Formula	Space group	Case	Theory	Remark	Result
YSc2Pd3	P4/mmm, #123	-	SCAN	-	calculated band gap Eg 0.00 eV
RbNbI5Cl	P1, #1	-	evGW0@r²SCAN	-	calculated band gap Eg 1.86 eV
PdHg6	R-3m	-	r²SCAN	-	calculated band gap Eg 0.00 eV
Ta3C2	Cmcm	-	DFT-LDA	-	calculated band gap Eg 0.00 eV
KV2Br6	P-31m, #162	spin-polarized, FM	DFT-LDA	-	magnetic moment per atom 0.56 μB per atom
ZrIr2Si3	I4/mmm, #139	-	r²SCAN	-	volume per atom 16.1 Å^3/atom
La3Cd4	Immm, #71	at the lattice parameters of La3Ga4	r²SCAN	-	average nearest-neighbour interatomic distance 2.842 Å; mean first-shell distance ⟨R⟩ for the Cd site 2.619 Å
TiTaCu5Pt	Pmm2	-1.2% biaxial strain in the (001) plane	HISS	-	calculated band gap Eg 0.00 eV
CaNi2GeSi	P4/nmm, #129	at the lattice parameters of CaPt2GeSi	GGA-PBEsol	-	density of states within about 0.2 eV of the Fermi energy 0.611 states/eV per atom; G_VRH 31.50 GPa; Young's modulus (Voigt–Reuss–Hill average) 78.06 GPa; elastic stiffness coefficient c11 108.0 GPa; elastic stiffness coefficient c13 32.24 GPa; elastic stiffness coefficient c33 80.57 GPa
CdHg4S2Se3	Imm2, #44	-	Stillinger-Weber (force field)	-	bulk modulus B 57 GPa
CoNiCu4Al4	Cm, #8	uniaxial [001] strain of +1%	PET-OMat-S (machine-learned potential)	-	E(ε) − E(0) 0.425 meV atom⁻¹; uniaxial stress (tension positive) 1.033 GPa
infinite-layer SrCuO2	P4/mmm, #123	uniaxial [001] strain of -0.75%	rMS-RPBEl	-	volume per atom 13.7 Å^3/atom
IrNiAg3Pt2	Cm, #8	-	DFT-LDA	-	density of states within about 0.2 eV of the Fermi energy 1.221 states/eV per atom; DOS spin polarization near EF -31.17 %; maximum local spin moment 0.600 μ_B
β-MgMoO4	C2/m, #12	uniaxial [100] strain of +1.5%	GGA-PBEsol	doubtful	direction-averaged hole mass mh (harmonic mean) 2.968 m₀
Pb5SnSe6	P-3m1, #164	-	HSE	-	calculated band gap Eg 0.56 eV
Sb4Ta2O11	P-1, #2	(001)-plane biaxial strain: +3%	AK13	-	calculated direct gap Eg,dir 3.456 eV